{"formula": "elementary step CH₃CH₂CH₂* + * → CH₃CH₂CH* + H* on Co(0001)", "xc": "rev-vdW-DF2", "remark": "not checked against measurements", "ΔrE for separately adsorbed species [eV]": -0.15}